First-principles data

With mBJ, we obtain for PbRuO$_{3}$ in P2$_{1}$/m, no. 11 (under 4 GPa) a reciprocal of the direction-averaged inverse hole effective mass of 0.637 m_0.
Calculations on LaLiCdAs2 in P3m1 (-1.5% biaxial strain in the (0001) plane) with r2SCAN yield a reciprocal of the direction-averaged inverse hole effective mass of 0.264 m_0, a strain-induced change in total energy of 4.177 meV atom⁻¹ and an average in-plane stress (tensile positive) of -1.891 GPa.
With r2SCAN, we obtain for Li$_{7}$NbO$_{6}$ in R3, no. 146 ((11-20) biaxial strain, ε$_{∥}$ = +2%, ε$_{⊥}$ = 0) a reciprocal of the direction-averaged inverse hole effective mass of 1.323 m_0, a strain-induced change in total energy of 4.428 meV atom⁻¹ and an average in-plane stress (tensile positive) of 4.761 GPa.
With rMS-RPBEl, we obtain for SiH3F in P21/c (remark: doubtful) a reciprocal of the direction-averaged inverse hole effective mass of 3.011 m_0.